Simulation summary

Q: What does r2SCAN meta-GGA give for CaIn5Rh (P4/mmm)?
A: The colour parameter L* is 85, the CIE a* is -1, the CIELAB b* (+ yellow, − blue) is 3 and the C* (CIELAB color) is 3.

Task: estimate the r2SCAN meta-GGA result for AuCTi2V (P4/mmm).
Answer: colour parameter L* 78, CIE a* -3, CIELAB b* (+ yellow, − blue) 2 and C* (CIELAB color) 4

Q: What does r2SCAN meta-GGA give for AgAl6La (P4/mmm)?
A: The colour parameter L* is 81, the CIE a* is 0.00, the CIELAB b* (+ yellow, − blue) is -4 and the C* (CIELAB color) is 4.

Task: estimate the r2SCAN meta-GGA result for AuPuRh2 (P4/mmm).
Answer: colour parameter L* 76, CIE a* -2, CIELAB b* (+ yellow, − blue) -6 and C* (CIELAB color) 6

Task: estimate the r2SCAN meta-GGA result for Au3CaIn2 (P6/mmm).
Answer: colour parameter L* 82, CIE a* 1, CIELAB b* (+ yellow, − blue) 5 and C* (CIELAB color) 5

Q: What does r2SCAN meta-GGA give for Zr2TaAl (Pmmm)?
A: The colour parameter L* is 80, the CIE a* is 1, the CIELAB b* (+ yellow, − blue) is 0.00 and the C* (CIELAB color) is 1.

Task: estimate the r2SCAN+rVV10 result for As3Sr4 (I-43d).
Answer: colour parameter L* 53, CIE a* 0.00, CIELAB b* (+ yellow, − blue) -20 and C* (CIELAB color) 20

Q: What does r2SCAN meta-GGA give for AgAl4Ge2Y (R-3m)?
A: The colour parameter L* is 78, the CIE a* is -4, the CIELAB b* (+ yellow, − blue) is 0.00 and the C* (CIELAB color) is 4.